Simulation summary

Crystal  Space group  System  Method  Remark  Result
the gas-phase dissociative electron attachment e⁻ + MgH(iPr) → Mg(iPr) + H⁻  -  -  B2GP-PLYP-D3(BJ)//ωB97X-D3(BJ)  not checked against measurements  0 K thermochemical threshold energy 2.26 eV
ruthenium aluminide (RuAl)  Pm-3m  [011]-oriented step edge on the aluminum-terminated (100) face, unreconstructed, one layer high, from the vicinal (2 -1 1) surface with terraces 4.2 Å wide, third lowest-energy edge termination in PBEsol at midway chemical potentials, whose least coordinated atom is Ru with 8 neighbours, with 1 fewer Al atom per period than the crystal and its terraces would have, for the Al atom with 12 neighbours within 3.09 Å  DFT-PBEsol  -  atomic shift from the bulk-truncated position perpendicular to the vicinal plane (positive toward the vacuum) 0.01 Å; average bond length change relative to bulk -0.5 %
ZnInGaO4  R3m  Re on Ga's site  DD-RSH-CAM  -  distance between Re and its nearest neighbor O in the +1 charge state 1.91 Å; rhenium displacement from the lattice site in the +1 charge state 0.13 Å; distance between Re and its nearest neighbor O in the 0 charge state 2.00 Å; rhenium displacement from the lattice site in the 0 charge state 0.25 Å
tantalum disilicide (TaSi2)  P6_222  molybdenum replacing silicon (Mo_Si), chemical potentials bounded by the elemental phases or spontaneous vacancy formation, competing compounds not considered  RPBE on r²SCAN geometries  not checked against measurements  defect formation energy of dissolved Mo, Ta-rich chemical potentials, bulk Mo reference 1.49 eV; defect formation energy of dissolved Mo, Si-rich chemical potentials, bulk Mo reference 2.15 eV
the second transition state in the aqueous cleavage of the Si-O bond of Si(NH2)(OH)2-OSiH3 (a cluster model of silicon oxynitride) by HF2⁻  -  3 further explicit waters, etchant at 1 mol/L, associative path; at this point: Si-F forms  ωB97M-V/SMD//B3LYP-D4  -  Wiberg bond index of the Si–O bond to the leaving group 0.61; charge of the central Si in Knizia's intrinsic atomic orbital scheme 1.90 e; leaving-oxygen IAO charge -1.04 e; forming-bond Si–F Wiberg index 0.08
amorphous SiO2 film surface with an areal OH density of 4.1/nm²  -  reaction O-H* + HfCp2Cl2 → O-Hf(C5H5)Cl2* + CpH (HfCp2Cl2 = dichlorobis(cyclopentadienyl)hafnium) at a full inhibitor layer of bis(dimethylamino)dimethylsilane (bound by SiMe2(NMe2)2 + H* → SiC4H12N* + C2H7N; 2.1 per nm²), at a gas pressure of 10 Pa, in a 1.45 nm² simulation cell  transition-state theory on HSE06-D3(BJ)//r²SCAN+rVV10  not checked against measurements; one patch of a glass that a learned potential made; the slab has a lower form; with estimated vibrations  log10 of the site-normalized net reaction rate in s⁻¹ at 150 °C, with competing channels neglected -22.9; log10 of the site-normalized net reaction rate in s⁻¹ at 250 °C, with competing channels neglected -19.1; log10 of the site-normalized net reaction rate in s⁻¹ at 350 °C, with competing channels neglected -16.6
Si(100) 2×1 with both atoms of every dimer bearing one F  -  etch step (*Ge)SiF3 + *Ge-F → *Ge + *Ge + SiF4(g) (SiF4 leaving, with a neighbour's F; once the site has reacted with 2 F2; Ge in place of two of the site's Si neighbours), 1.18 nm² slab cell  rev-vdW-DF2//r²SCAN+rVV10  r2SCAN+rVV10 missed its lab check on barriers  energy barrier 0.53 eV; backward barrier from the adsorbed product state 1.27 eV
Si substituting for Mo at the coincidence interface of tetragonal MoSi2(110) with Si-terminated 3C-SiC(111)  -  Γ = 1/0.71 nm⁻² (antisite atoms), 4:9 surface-cell registry, azimuthal rotation 0.1°, SiC strained -2% and -2.3%  RPBE  the same calculation in r2SCAN missed its lab check; an idealized interface, with no sites tried inside the SiC  Rice–Wang cohesion change ΔW_sep per antisite atom on the MoSi2 fracture surface (negative means embrittling, positive means strengthening) -0.94 eV
zinc-blende ZnSe  F-43m  Y on Zn's site  DFT-r2SCAN  -  Q_Bader(Y), q = +1 1.93 e
gaseous Ge(OEt)4⁻  -  doublet, anion of: tetraethoxygermane  ωB97X-D3(BJ)  the ion is at best metastable  Hirshfeld charge on Ge 0.41 e; least positive Hirshfeld charge on one ethoxo ligand -0.37 e; most positive Hirshfeld charge on one ethoxo ligand -0.33 e; Hirshfeld spin population on the Ge atom 0.53; lowest Hirshfeld spin population on one ethoxo ligand 0.05; highest Hirshfeld spin population on one ethoxo ligand 0.20
amorphous Ga-Zn oxide (Ga:Zn = 1:2)  -  O atom (bonded to 1 Ga and 3 Zn; 3.24 Å from the defect) at an O vacancy holding one H (charge +1; as H on metal; the missing O was bonded to 2 Ga and 1 Zn; nearest metals Ga at 1.7 Å, Zn at 2.9 Å, Ga at 3.0 Å, Zn at 3.4 Å and Zn at 3.4 Å)  HSE06 on r²SCAN geometries  such values missed their lab check; a learned potential made the glass  ¹⁷O quadrupolar coupling constant C_Q 3.37 MHz
gaseous Ru(EtCp)(CO)2  -  name: dicarbonyl(ethylcyclopentadienyl)ruthenium  r²SCAN-D4//ωB97X-D3(BJ)  not checked against measurements  vertical ionisation energy (VIE) 7.03 eV; adiabatic ionization energy (rearranged cation) 6.78 eV; electron affinity (vertical) 1.28 eV; adiabatic EA 1.81 eV; vertical photodetachment energy of the anion 2.29 eV